First-principles data

We ran r2SCAN+rVV10 on the reaction Al-N + NH3 → Al-NH2 + H-N of one molecule with one Al-N bond in amorphous AlN (at one 1.86 Å bond picked for a low product, with the attacked Al bonded to 4 N, and the leaving N to 4 Al at angles of 94°, 101° and 139° to the bond, before the molecule comes) (remark: a learned potential made the glass) and found that its Bader effective charge of the Al being attacked is 2.39 e and its net atomic charge of the leaving N from Bader analysis is -2.36 e.

When one He atom in a-C:H with 36 at.% H (modeled as C$_{96}$H$_{54}$) (at one cell's bottleneck, in a ring of 23 C atoms, centred 1.66 Å from the nearest atom of the undisturbed glass, closest contact He to H 1.74 Å) is calculated with transition-state theory on r2SCAN+rVV10 (remark: not checked against measurements; the glass is a bond-switching model; uncertain by an order of magnitude or more; a real film may be far more permeable), the log10 permeability coefficient (mol m⁻¹ s⁻¹ Pa⁻¹) for that cell at 25 °C, dilute gas is -22.4, the log10 permeability coefficient (mol m⁻¹ s⁻¹ Pa⁻¹) for that cell at 200 °C, dilute gas is -19.0 and the log10 permeability coefficient (mol m⁻¹ s⁻¹ Pa⁻¹) for that cell at 400 °C, dilute gas is -17.3.

When the reactant complex of the gas-phase ligand exchange Rh(acac)(cod) + Zn(C2H5)2 → Rh(C2H5)(cod) + Zn(C2H5)(acac) (singlet; acac: acetylacetonate, cod: 1,5-cyclooctadiene) is calculated with ωB97X-D3(BJ), the relative entropy at 298 K and 1 bar (vs. separated reactants) is -192.2 J/(mol K) and the Hirshfeld fragment charge (first reactant) is 0.12 e.

We ran r2SCAN+rVV10 on Ne/h-BN (one atom on a pristine free-standing monolayer) (remark: bonds of the sheet break open) and found that its ZPE correction to the energy of the transition state for passing through, relative to the free gas is 0.063 eV.

When a C atom (in C9H24HfN3; bonded to 3 H and C; 3.2 Å above the adsorbate-free surface's top heavy atom; one of 2 alike) of the adsorbed product of the step Hf(NEtMe)4 → Hf(NEtMe)3* + NEtMe* on clean (0001) face of Al$_2$O$_3$ in the alpha phase (coverage 0.73 per nm²) is calculated with HSE06 ΔSCF on r2SCAN+rVV10 geometries (remark: its lab check passed, but had no case like this; the product may have lower forms), the binding energy E$_b$ of the carbon 1s level with respect to the vacuum level of the surface without adsorbates (calibrated to one measured line) is 289.75 eV.

We ran r2SCAN+rVV10 on a Si-centred dangling bond with O₂Si back-bonds near the interface of SiO$_2$ grown on Si(111) (1.4 Å into the amorphous SiO2 from interface 1, total charge 0, reaction: Si• + NH3 → Si-NH2 + H) (remark: one path at one site in one model; the released atom ends up bonded, not free; an end point may not be fully relaxed; the path dips below its end; not checked against measurements) and found that its energy change of the reaction (products minus reactants) is -0.76 eV.

We ran r2SCAN+rVV10 on α-cristobalite SiO$_2$(101) precovered with 4.9 F/nm², with a further 0.6 HF/nm² adsorbed (1.63 nm² cell) (remark: a rebuilt layer, which a real surface needn't reach; from a provisional projection) and found that its pre-modification mean ICOHP of the back bonds to O that survive, at surface Si that becomes bonded to 1 added F is -9.08 eV and its back-bond strength as mean ICOHP after modification, intact Si–O bonds of surface Si bonded to 1 added F is -9.18 eV.

We ran ωB97X-D3(BJ) on the transition structure for forming SiCl$_3$ and CH$_3$Cl from SiCl$_4$ and CH$_3$ by gas-phase abstraction (doublet path) and found that its imaginary frequency magnitude is 404 cm⁻¹, its Hirshfeld fragment charge (first reactant) is -0.09 e and its summed atomic spin populations Σρ_spin of the reactant 1 fragment is 0.67.